{"compound": "wurtzite carborundum", "system": "under +4.5% shear between [1-100] and [11-20]", "method": "rev-vdW-DF2", "energy relative to the unstrained cell [meV/atom]": 13.03, "shear stress [GPa]": 8.874}
{"compound": "Hg2PdRb2Cl8", "space_group": "C2/m, No. 12", "system": "under +0.75% shear between [010] and [001]", "method": "r2SCAN", "energy relative to the unstrained cell [meV/atom]": 0.024, "shear stress [GPa]": 0.020}
{"compound": "bismuth oxyselenide (Bi2O2Se)", "space_group": "I4/mmm, No. 139", "system": "uniaxial [100] strain of -1%", "method": "AM05", "energy relative to the unstrained cell [meV/atom]": 0.741, "uniaxial stress, positive in tension [GPa]": -1.233}
{"compound": "Sn2TiHfC4", "space_group": "P3m1, No. 156", "system": "-3% equibiaxial strain in (11-20), other strain components zero", "method": "PBEsol", "energy relative to the unstrained cell [meV/atom]": 30.46, "mean in-plane stress, positive in tension [GPa]": -11.33}
{"compound": "Al2In2PAs3", "space_group": "P3m1, No. 156", "system": "+2.4% equibiaxial strain in (10-10), other strain components zero", "method": "r2SCAN", "energy relative to the unstrained cell [meV/atom]": 14.15, "mean in-plane stress, positive in tension [GPa]": 3.599}
{"compound": "Ga3AgAs2Se2", "space_group": "P-4m2, No. 115", "system": "+2.4% equibiaxial strain in (110), other strain components zero", "method": "PBEsol", "energy relative to the unstrained cell [meV/atom]": 11.22, "mean in-plane stress, positive in tension [GPa]": 3.021}
{"compound": "CsSbCl6", "space_group": "R-3", "system": "-2.4% biaxial strain in the (0001) plane", "method": "PET-OMat-S (machine-learned potential)", "energy relative to the unstrained cell [meV/atom]": 0.999, "mean in-plane stress, positive in tension [GPa]": -0.208}
{"compound": "tetragonal barium plumbate", "system": "(100) biaxial strain, ε = -1%", "method": "PBEsol", "energy relative to the unstrained cell [meV/atom]": 1.988, "mean in-plane stress, positive in tension [GPa]": -2.078}
{"compound": "GaBr2I", "space_group": "P6_3/mmc, No. 194", "system": "(11-20) biaxial strain, ε = -1%", "method": "LDA", "remark": "doubtful: it relaxed to a cell whose proportions differ from the given one's by over 8%", "energy relative to the unstrained cell [meV/atom]": 0.605, "mean in-plane stress, positive in tension [GPa]": -0.245}
{"compound": "PbBa2F6", "space_group": "Immm, No. 71", "system": "(010) biaxial strain, ε = +1.6%", "method": "MS-B86bl", "energy relative to the unstrained cell [meV/atom]": 2.400, "mean in-plane stress, positive in tension [GPa]": 1.480}
{"compound": "GaAl3P2As2", "space_group": "Amm2, No. 38", "system": "uniaxial [100] strain of +0.8%", "method": "r2SCAN", "energy relative to the unstrained cell [meV/atom]": 0.551, "uniaxial stress, positive in tension [GPa]": 1.018}
{"compound": "AlN", "space_group": "P42/mnm", "system": "-1% biaxial strain in the (110) plane", "method": "PBEsol", "energy relative to the unstrained cell [meV/atom]": 3.083, "mean in-plane stress, positive in tension [GPa]": -4.468}